We ran LAK on r2SCAN geometries on an O atom (bonded to 2 In and 2 Zn; 2.86 Å from the defect) at an O vacancy holding two H (charge +2; as one H on metal and a hydroxyl; the missing O was bonded to 1 In and 3 Zn; nearest metals Zn at 1.9 Å, In at 1.9 Å, Zn at 2.0 Å, Zn at 3.1 Å and Zn at 3.2 Å) in amorphous InGaZnO4 of low density (4.75 g/cm³) (remark: such values missed their lab check; a learned potential made the glass) and found that its ¹⁷O NMR quadrupolar coupling parameter C_Q is -2.37 MHz.